Formula & Space group & Case & Method & Remark & net spin magnetization integrated over the cell [μ_B] & Largest on-site spin moment [μ_B] \\
\hline
AlGa$_{3}$P$_{3}$As & No. 160 & neutral P vacancy defect (site 2 of 3), 32 atoms per supercell & TPSS & doubtful & 0.156 & 0.015 \\
InAlS3 & R3c & Cd substituting for In, 1 in 6 & DFT (PBE) & doubtful: the moment doesn't fit the electron count, so bands are partly filled on this k-mesh & 0.742 & 0.063 \\
MoWS$_{3}$Te & No. 156 & substitutional Sb on the W site, 1/4 substitution & r2SCAN+D3(BJ) & doubtful & 0.252 & 0.057 \\
AlN & - & neutral Al self-interstitial, 36 atoms per supercell & DFT (PBEsol) & doubtful & 0.407 & 0.018 \\